DFT results

gaseous GaClBr2, name: dibromochlorogallium by B2GP-PLYP-D3(BJ)//ωB97X-D3(BJ) (remark: not checked against measurements) → adiabatic ionisation energy 10.49 eV, EA (vertical) 0.63 eV, adiabatic electron affinity 1.95 eV, negative-ion vertical detachment energy 3.13 eV
gaseous EtPO3H2, name: ethylphosphonic acid by r²SCAN-D4//ωB97X-D3(BJ) (remark: not checked against measurements) → adiabatic ionisation energy 9.84 eV
gaseous SiHBrI, name: bromoiodosilyl radical by r²SCAN-D4//ωB97X-D3(BJ) → adiabatic ionisation energy 7.61 eV
gaseous ScH(OH), name: hydrido(hydroxo)scandium by ωB97M-V//ωB97X-D3(BJ) (remark: not checked against measurements) → adiabatic ionisation energy 6.27 eV